DFT results

With r2SCAN+U, we obtain for Lu₃TiO₆ (R-3) a formation energy of -3.76 eV per atom. With DFT (r2SCAN), we obtain for CaCu₂ZrO₄ (Pbcm) a formation energy of -2.40 eV per atom. With r2SCAN+rVV10, we obtain for the (10-10) surface of Na3Li3Sb2 (P-3m1) a surface energy of 0.42 J/m². Calculations on Ni₇Al(110) (Fm-3m) with DFT (r2SCAN) yield a surface energy of 2.43 J/m². Calculations on W₃Sn (P4/nmm) with DFT (r2SCAN) yield a volume of 18.4 Å³ per atom. With RPBE, we obtain for Y₄GaTe₃(110) (P4₁22) an adsorption energy of N by RPBE of -1.09 eV. Calculations on InAl₂P₃ (Cmc2₁) with r2SCAN+rVV10 yield a shear modulus of 44 GPa and a Young's modulus of 112 GPa. With r2SCAN+D4, we obtain for 1T'-TaTe₂ a net magnetic moment of 0.00 μB per atom.